tetragonal Ni9IrZn2 (P4/mmm) / r2SCAN / 3d orbital population per Ni atom (occupied states): 8.9 / DOS-weighted average of E − EF over occupied Ni 3d states: -2.06 eV / 5d orbital population per Ir atom (occupied states): 8.1 / DOS-weighted average of E − EF over occupied Ir 5d states: -3.68 eV / 3d orbital population per Zn atom (occupied states): 10 / DOS-weighted average of E − EF over occupied Zn 3d states: -7.31 eV
trigonal LaCrWO6 (P-31c) / r²SCAN+U / 5d orbital population per La atom (occupied states): 1.0 / normalized first moment of the occupied La 5d projected density of states about the VBM: -3.93 eV / 4f orbital population per La atom (occupied states): 0.2 / normalized first moment of the occupied La 4f projected density of states about the VBM: -2.78 eV / 3d orbital population per Cr atom (occupied states): 4.1 / normalized first moment of the occupied Cr 3d projected density of states about the VBM: -2.06 eV
CoIr3 (R-3m) / r2SCAN / 3d orbital population per Co atom (occupied states): 7.7 / DOS-weighted average of E − EF over occupied Co 3d states: -2.65 eV / 5d orbital population per Ir atom (occupied states): 7.9 / DOS-weighted average of E − EF over occupied Ir 5d states: -3.90 eV
orthorhombic Nb5Rh (Cmmm) / r2SCAN / 4d orbital population per Nb atom (occupied states): 4.2 / DOS-weighted average of E − EF over occupied Nb 4d states: -2.00 eV / 4d orbital population per Rh atom (occupied states): 8.2 / DOS-weighted average of E − EF over occupied Rh 4d states: -3.31 eV
SrAl2SnS6 (C2/c) / r²SCAN+rVV10 / 3p orbital population per Al atom (occupied states): 1.6 / 5s orbital population per Sn atom (occupied states): 1.2 / normalized first moment of the occupied Sn 5s projected density of states about the VBM: -7.72 eV / 5p orbital population per Sn atom (occupied states): 1.9 / 3p orbital population per S atom (occupied states): 4.8 / normalized first moment of the occupied S 3p projected density of states about the VBM: -2.01 eV
monoclinic BaAlNbO5 (C2/c) / r2SCAN / 2p orbital population per O atom (occupied states): 5.1 / normalized first moment of the occupied O 2p projected density of states about the VBM: -1.98 eV
Cs3Cd2SnF9 (P-3m1) / r2SCAN / 5p orbital population per Cs atom (occupied states): 5.9 / normalized first moment of the occupied Cs 5p projected density of states about the VBM: -7.41 eV / 4d orbital population per Cd atom (occupied states): 9.9 / normalized first moment of the occupied Cd 4d projected density of states about the VBM: -7.23 eV / 5s orbital population per Sn atom (occupied states): 1.8 / normalized first moment of the occupied Sn 5s projected density of states about the VBM: -3.50 eV
monoclinic Sc2GaGe (P2_1/m) / r2SCAN / 4s orbital population per Ge atom (occupied states): 1.3 / DOS-weighted average of E − EF over occupied Ge 4s states: -8.80 eV / 4p orbital population per Ge atom (occupied states): 3.2 / DOS-weighted average of E − EF over occupied Ge 4p states: -2.82 eV
monoclinic RuAuSb6 (C2/m) / r²SCAN+rVV10 / 4d orbital population per Ru atom (occupied states): 7.6 / DOS-weighted average of E − EF over occupied Ru 4d states: -2.70 eV / 5d orbital population per Au atom (occupied states): 9.5 / DOS-weighted average of E − EF over occupied Au 5d states: -5.89 eV / 5s orbital population per Sb atom (occupied states): 1.7 / DOS-weighted average of E − EF over occupied Sb 5s states: -9.80 eV
monoclinic Sr6Pt2N (P2_1/c) / r2SCAN / 5d orbital population per Pt atom (occupied states): 9.6 / DOS-weighted average of E − EF over occupied Pt 5d states: -2.67 eV / 2p orbital population per N atom (occupied states): 4.9 / DOS-weighted average of E − EF over occupied N 2p states: -1.96 eV
Pb3O2(SO4) (P21/m) / r²SCAN+rVV10 / 2p orbital population per O atom (occupied states): 4.9 / normalized first moment of the occupied O 2p projected density of states about the VBM: -3.28 eV
tetragonal Sc2MgIr4In (P4/mmm) / r2SCAN / 3d orbital population per Sc atom (occupied states): 1.9 / DOS-weighted average of E − EF over occupied Sc 3d states: -2.57 eV / 5d orbital population per Ir atom (occupied states): 8.2 / DOS-weighted average of E − EF over occupied Ir 5d states: -2.38 eV / 5s orbital population per In atom (occupied states): 1.1 / DOS-weighted average of E − EF over occupied In 5s states: -6.65 eV
rhombohedral La3Rh2Ir7 (R-3m) / r2SCAN / 5d orbital population per Ir atom (occupied states): 7.9 / DOS-weighted average of E − EF over occupied Ir 5d states: -2.86 eV
KCuZrF7 (Cmcm) / r²SCAN+U / 2p orbital population per F atom (occupied states): 5.6 / normalized first moment of the occupied F 2p projected density of states about the VBM: -2.62 eV
trigonal Tl3PbNi2F9 (P-3m1) / r²SCAN+U / 6s orbital population per Tl atom (occupied states): 1.9 / normalized first moment of the occupied Tl 6s projected density of states about the VBM: -2.23 eV / 6p orbital population per Tl atom (occupied states): 0.5 / normalized first moment of the occupied Tl 6p projected density of states about the VBM: -3.23 eV / 6s orbital population per Pb atom (occupied states): 1.8 / normalized first moment of the occupied Pb 6s projected density of states about the VBM: -4.48 eV
monoclinic Hf4V2Ga3C3 (C2/c) / r2SCAN / 5d orbital population per Hf atom (occupied states): 3.0 / 3d orbital population per V atom (occupied states): 3.8 / DOS-weighted average of E − EF over occupied V 3d states: -2.29 eV / 4s orbital population per Ga atom (occupied states): 1.1 / DOS-weighted average of E − EF over occupied Ga 4s states: -6.47 eV / 4p orbital population per Ga atom (occupied states): 2.3
Ho5Au2Bi (I4/mcm) / r2SCAN / 6p orbital population per Bi atom (occupied states): 3.8 / DOS-weighted average of E − EF over occupied Bi 6p states: -2.96 eV
BiSbSe3 (Pnma) / r²SCAN+rVV10 / 6s orbital population per Bi atom (occupied states): 2.0 / normalized first moment of the occupied Bi 6s projected density of states about the VBM: -10.20 eV / 6p orbital population per Bi atom (occupied states): 2.3 / 5s orbital population per Sb atom (occupied states): 1.9 / normalized first moment of the occupied Sb 5s projected density of states about the VBM: -8.24 eV / 5p orbital population per Sb atom (occupied states): 2.5
orthorhombic HfBe (Cmcm) / r2SCAN / 5d orbital population per Hf atom (occupied states): 2.8 / DOS-weighted average of E − EF over occupied Hf 5d states: -1.54 eV
MgAu2F8 (P21/c) / r2SCAN / 5d orbital population per Au atom (occupied states): 8.6 / normalized first moment of the occupied Au 5d projected density of states about the VBM: -2.63 eV / 2p orbital population per F atom (occupied states): 5.6 / normalized first moment of the occupied F 2p projected density of states about the VBM: -2.94 eV
tetragonal CaPd2As2 (P4/mmm) / r2SCAN / 4d orbital population per Pd atom (occupied states): 9.3 / DOS-weighted average of E − EF over occupied Pd 4d states: -3.11 eV / 4s orbital population per As atom (occupied states): 1.7 / DOS-weighted average of E − EF over occupied As 4s states: -11.67 eV / 4p orbital population per As atom (occupied states): 3.8 / DOS-weighted average of E − EF over occupied As 4p states: -4.06 eV
CsPbTaO4 (P21/m) / r²SCAN+rVV10 / 5p orbital population per Cs atom (occupied states): 5.9 / normalized first moment of the occupied Cs 5p projected density of states about the VBM: -6.28 eV / 6s orbital population per Pb atom (occupied states): 1.7 / normalized first moment of the occupied Pb 6s projected density of states about the VBM: -5.28 eV / 6p orbital population per Pb atom (occupied states): 1.1 / normalized first moment of the occupied Pb 6p projected density of states about the VBM: -2.50 eV
monoclinic C8H4KNO2 (P2_1/c) / r²SCAN+rVV10 / 3p orbital population per K atom (occupied states): 6.0 / normalized first moment of the occupied K 3p projected density of states about the VBM: -11.27 eV / 2p orbital population per C atom (occupied states): 2.6 / normalized first moment of the occupied C 2p projected density of states about the VBM: -4.63 eV / 2p orbital population per O atom (occupied states): 4.7 / normalized first moment of the occupied O 2p projected density of states about the VBM: -2.87 eV
tetragonal MnNiIrGa (I-4m2) / r2SCAN / 3d orbital population per Mn atom (occupied states): 5.6 / DOS-weighted average of E − EF over occupied Mn 3d states: -3.16 eV / 3d orbital population per Ni atom (occupied states): 8.9 / DOS-weighted average of E − EF over occupied Ni 3d states: -1.94 eV / 5d orbital population per Ir atom (occupied states): 8.2 / DOS-weighted average of E − EF over occupied Ir 5d states: -3.31 eV